Ir(CO)<sub>2</sub>(ads) → Ir(CO)(ads) + CO(ads) on IrSi(011) with Si termination, axes b < a < c was studied in r2SCAN+rVV10//rev-vdW-DF2 (remark: the same calculation in rev-vdW-DF2 missed its lab check; the barrier may be too low, as DFT didn't follow the whole path), where its intrinsic activation energy of the surface step, from the adsorbed reactant equals 1.43 eV.

the aqueous cleavage of the Si-N bond of Si(NH2)2F-NHSiH3 (a cluster model of silicon nitride) by HO2⁻ (keeping its O-O bond) (extra explicit waters: 3, etchant: 1 M, mechanism: associative) was studied in ωB97M-V/C-PCM//B3LYP-D4 (remark: this method missed its lab check; probably overstates the barrier, as another protonated group would leave first; ωB97M-V's Si-N barriers are far below those from measured etch rates), where its activation free energy at 25 °C (largest rise from the reactants or any earlier minimum, on or off the pathway) equals 51.3 kJ mol⁻¹ and its common logarithm of the transition-state theory (TST) rate per bond per second in 1 molar etchant at 25 °C equals 3.8.

Zinc incorporated on the tin sublattice (ZnSn) in rutile tin dioxide (P4<sub>2</sub>/mnm, #136) (charge -2, atom: O with 2 Sn at 1.99 to 2.01 Å and 1 Zn at 2.11 Å, 2.1 Å from the defect) was studied in PBEsol ΔSCF on r2SCAN geometries (remark: such values missed their lab check), where its binding-energy shift of the O 1s photoemission peak from its position in the defect-free material equals -1.41 eV.

Within r²SCAN, a Zn atom (bonded to 4 O and 1 H; to 5 O without the defect; 1.68 Å from the defect) at an O vacancy holding two H (charge 0; as two H on metals; the missing O was bonded to 1 Ga and 3 Zn; nearest metals Ga at 1.9 Å, Zn at 2.0 Å, Zn at 2.0 Å, Zn at 2.3 Å and Ga at 3.4 Å) in a-InGaZnO (In:Ga:Zn = 1:3:6) (remark: not checked against measurements; a learned potential made the glass; with the core hole its sign may differ) is found to have an initial-state ΔBE(Zn 1s) vs. the Zn mean in the defect-free film of 0.51 eV and a Zn 1s binding energy shift without final-state effects, relative to the same atom in the absence of the defect of 0.12 eV.

Within DD-PBE0, an interstitial O2 molecule in amorphous In-Ga oxide (In:Ga = 3:1) (at a site beside a void where it rests at charge 0 as a triplet O2 molecule, with O bonded to In at 2.64 Å, and O bonded to no metal, Fermi level at the conduction band minimum, against O2 gas) (remark: a learned potential made the glass; not checked against measurements, and a related check on crystals missed; without dispersion; one site in one model) is found to have an E<sub>form</sub>, charge state 0 of 1.71 eV, an E<sub>form</sub>, charge state -1 of 0.87 eV and an E<sub>form</sub>, charge state -2 of 0.37 eV.

Within harmonic transition-state theory on rev-vdW-DF2, BHCl* dissociation to BH* + Cl* at the (110) surface of tungsten (remark: this method missed its lab check on barriers) is found to have a log10 of the forward rate constant in s⁻¹ at 200 °C of 8.2, a log10 of the forward rate constant in s⁻¹ at 300 °C of 8.9, a log10 of the forward rate constant in s⁻¹ at 400 °C of 9.4 and a log10 of the reverse rate constant in s⁻¹ at 300 °C, per site at unit coverages of 2.3.

Within HSE06 ΔSCF on r2SCAN+rVV10 geometries, a C atom (in C4H12NSi; bonded to 3 H and C; one of 3 alike) of the adsorbed product of the step O-H* + SiH2(NHtBu)2 → O-SiH2(NHtBu)* + tBuNH2 on hydroxylated α-Al2O3(0001), with 15.3 bridging OH per nm² (coverage 0.73 per nm²) (remark: its lab check passed, but had no case like this; the product may have lower forms) is found to have a C 1s core ionization energy (relative to the vacuum level of the surface with no adsorbate, calibrated using one experimental peak) of 289.49 eV.

Within r2SCAN+rVV10, a freestanding HfO<sub>2</sub> membrane with (010) faces and 6 cation layers, derived from the polar oIII polymorph (Pca2_1) (clean (1×2) slab, [001] polar axis) (remark: the same calculation in HSE06 missed its lab check; the k-mesh can miss a band edge) is found to have an IP (bulk VBM, average of both sides) of 7.86 eV.